Computed values

PtNiAl [P3m1] by EAM (force field) (remark: doubtful: it relaxed to a cell whose proportions differ from the given one's by over 8%) -> elastic tensor component C44 41.14 GPa, polycrystalline Poisson's ratio ν (Hill average) 0.360, polycrystalline longitudinal sound velocity 4.410 km/s, speed of sound (shear waves, polycrystal) 2.062 km/s, Debye temperature from elastic constants 287.9 K
SrHfPt2 [Amm2] by LDA -> electronic density of states near the Fermi level (within about 0.2 eV) 0.513 states/eV per atom, mean magnitude of the group velocity on the Fermi surface 4.626 10⁵ m/s